Computed values

antipolar orthorhombic (Pbca) Hf0.5Zr0.5O2 with uncompensated vacancies on 3.12% of the O sites, clamped to the polar phase's (111) plane at 0% biaxial strain, in its own lowest orientation, one quasi-random Hf16Zr16O62 cell by HSE06 on r2SCAN+rVV10 geometries (remark: not checked against measurements) -> ΔE$_{HOMO}$ relative to the polar Pca2_1 film, aligned at the anions -0.02 eV, conduction-band-minimum shift from the polar Pca21 film's value, anion-aligned 0.04 eV
monoclinic (P21/c) HfO2 with Ce on 12.5% of the cation sites, clamped to the polar phase's (111) plane at 0% biaxial strain, in its own lowest orientation, one quasi-random Hf28Ce4O64 cell by HSE06 on r2SCAN+rVV10 geometries (remark: not checked against measurements; the monoclinic phase is strongly distorted) -> ΔE$_{HOMO}$ relative to the polar Pca2_1 film, aligned at the anions -0.17 eV, conduction-band-minimum shift from the polar Pca21 film's value, anion-aligned -0.07 eV
lanthanum-doped tetragonal ZrO$_{2}$ (space group P42/nmc) with La on 6.25% of its cation sites and compensating vacancies on 1.56% of its O sites, 0% biaxial strain relative to the polar phase's (001) plane, lowest-energy orientation for this phase, one Zr$_{30}$La$_{2}$O$_{63}$ SQS cell by HSE06 on r2SCAN+rVV10 geometries (remark: not checked against measurements) -> ΔE$_{HOMO}$ relative to the polar Pca2_1 film, aligned at the anions -0.06 eV, conduction-band-minimum shift from the polar Pca21 film's value, anion-aligned 0.54 eV
monoclinic HfO$_{2}$, space group P21/c, with Y on 6.25% and Ta on 6.25% of cation sites, -2% biaxial strain relative to the polar phase's (001) plane, lowest-energy orientation for this phase, one Hf$_{28}$Y$_{2}$Ta$_{2}$O$_{64}$ SQS cell by HSE06 on r2SCAN+rVV10 geometries (remark: not checked against measurements) -> ΔE$_{HOMO}$ relative to the polar Pca2_1 film, aligned at the anions -0.08 eV, conduction-band-minimum shift from the polar Pca21 film's value, anion-aligned -0.13 eV